Calculated properties

At the r2SCAN molecular dynamics level, the recoil ejection of GeCl from the surface of Si0.5Ge0.5(100)-(2×1), with one H on each dimer atom, then modified (H replaced by Cl: 4.9 per nm²) (kick along the outward normal to the group GeCl as a whole, which has 2 Ge-Ge and 1 Ge-Si bonds to the surface and whose Ge lies 2.06 Å below the highest atom, 1.22 nm² cell at 0 K, one trajectory after a recoil of 7.038 eV) shows a mag. moment on the GeCl (atomic spheres, 176.79 fs) of 0.00 μB and a mag. moment on the GeCl (atomic spheres, 227.39 fs) of 0.34 μB.